r2SCAN, with independent particles run on Ag7Pd (Fm-3m, cubic) finished: imaginary part of the film's refractive index at 193 nm = 1.25, index of refraction of the film at 193 nm = 1.13, film thickness required to reach an optical density of 3 at 193 nm = 89 nm
r2SCAN, with independent particles run on SnAgTb (P6_3mc, hexagonal) finished: imaginary part of the film's refractive index at 193 nm = 1.96, index of refraction of the film at 193 nm = 1.07, film thickness required to reach an optical density of 3 at 193 nm = 57 nm
r2SCAN with the gap of HSE06, with independent particles run on Y2Mo3O12 (Pba2) finished: imaginary part of the film's refractive index at 193 nm = 1.24, index of refraction of the film at 193 nm = 2.49
r2SCAN, with independent particles run on PtFe7N2 (Fm-3m, cubic) finished: imaginary part of the film's refractive index at 193 nm = 2.25, index of refraction of the film at 193 nm = 1.51
r2SCAN with the gap of HSE06, with independent particles run on Zr3SnO8 (P1) finished: imaginary part of the film's refractive index at 193 nm = 0.44, index of refraction of the film at 193 nm = 2.90
r2SCAN, with independent particles run on ZnSc4S2 (Cmcm, orthorhombic) finished: imaginary part of the film's refractive index at 193 nm = 1.54, index of refraction of the film at 193 nm = 1.59, film thickness required to reach an optical density of 3 at 193 nm = 70 nm
r2SCAN, with independent particles run on Ga3RhY4 (Pmm2, orthorhombic) finished: imaginary part of the film's refractive index at 193 nm = 2.07, index of refraction of the film at 193 nm = 1.42, film thickness required to reach an optical density of 3 at 193 nm = 53 nm
r2SCAN with the gap of HSE06, with independent particles run on Sr2Ti6O13 (C2/m) finished: imaginary part of the film's refractive index at 193 nm = 1.28, index of refraction of the film at 193 nm = 2.28, film thickness required to reach an optical density of 3 at 193 nm = 81 nm